Simulation summary

Q: What does r²SCAN give for rhombohedral Au₃NbSeTe₃ (R3m, No. 160)?
A: The Debye temperature derived from elastic moduli is 159.0 K.

Q: What does r²SCAN give for tetragonal Fe₄CoNi₃ (P4/mmm, No. 123)?
A: The D(E) averaged from about 0.2 eV below to about 0.2 eV above E_F is 0.670 states/eV per atom, the spin polarisation of the electronic states near the Fermi level is -61.29 % and the maximum local spin moment is 2.957 μ_B.

Q: What does PBEsol give for orthorhombic TiFe₂B₄ (Immm, No. 71) (remark: doubtful)?
A: The cell length c is 12.53 angstrom.

Q: What does r²SCAN give for Ti4MoPt3 (P4/mmm) (on the lattice of Ti4MoCo3)?
A: The mean nearest-neighbour (NN) spacing is 2.593 angstrom and the average nearest-neighbor distance at the 14-coordinate Pt site is 2.786 angstrom.

Q: What does r²SCAN give for rhombohedral Sn₅Ge₂C₃ (R3m, No. 160)?
A: The atomic volume is 21.4 Å^3/atom.

Task: estimate the r²SCAN result for orthorhombic Na₂NiO₂ (Immm, No. 71) (remark: doubtful).
Answer: calculated E_gap 1.19 eV

Task: estimate the HSE06 result for monoclinic Ba₃Zn₂Pb₂Si₂ (Cm, No. 8).
Answer: ΔH_f -0.43 eV/atom

Q: What does PBEsol give for Mg4Au3Sb (I4/mmm)?
A: The mass per unit volume is 8.971 g cm⁻³, the mean nearest-neighbour (NN) spacing is 2.833 angstrom, the unit-cell edge length a is 4.801 angstrom, the cell length c is 13.01 angstrom and the average nearest-neighbor distance at the 14-coordinate Mg site is 3.092 angstrom.

Task: estimate the PBEsol result for Pd3Te8 (R-3).
Answer: atomic volume 24.6 Å^3/atom

Task: estimate the r²SCAN result for trigonal ordered GaSb₂P₂.₅As₀.₅ (P3m1, No. 156) (on the lattice of Ga2Al4P5As).
Answer: D(E) averaged from about 0.4 eV below to about 0.4 eV above E_F 0.391 states/eV per atom

Q: What does HSE06+D3 give for triclinic IF₃ (P1̄, No. 2)?
A: The calculated minimum direct band gap is 3.246 eV and the harmonic average of the effective mass of holes over crystal directions is 1.769 mₑ.

Q: What does PBEsol give for VSn3S6Se2 (C2)?
A: The mass per unit volume is 4.553 g cm⁻³, the mean nearest-neighbour (NN) spacing is 2.473 angstrom, the unit-cell edge length a is 12.46 angstrom, the lattice constant b is 7.297 angstrom, the cell length c is 7.288 angstrom and the lattice angle β of the conventional cell is 123.5 deg.